Computed values

Within r2SCAN, orthorhombic ZnHg₃S₂Se₂ [No. 25] is found to have a cell length a of 4.143 angstrom, a cell length b of 8.404 angstrom and a cell parameter along the c axis of 5.950 angstrom.

Within HSE06, a two-dimensional crystal of orthorhombic FeGeOSe [No. 29] (2 monolayers) (remark: not the ground state; doubtful: the cells may differ in a second way, such as a distortion that only some of them made, so their differences needn't come from the stated change) is found to have a calculated band gap of 1.4 eV.